CrRh₅Al₄ (space group P4/mmm); r2SCAN (remark: metallic, and in good metals electrons carry most of the heat); B/G 1.89; speed of longitudinal sound waves 6.44 km s⁻¹; shear sound velocity 3.59 km s⁻¹; average elastic wave velocity vm 3.99 km s⁻¹; Debye temperature 501 K; minimal lattice thermal conductivity (k_min) 1.3 W/m·K
Sr2SnTe4 (space group Ama2); r²SCAN+rVV10; B/G 1.97; speed of longitudinal sound waves 2.84 km s⁻¹; shear sound velocity 1.56 km s⁻¹; average elastic wave velocity vm 1.74 km s⁻¹; Debye temperature 156 K; minimal lattice thermal conductivity (k_min) 0.30 W/m·K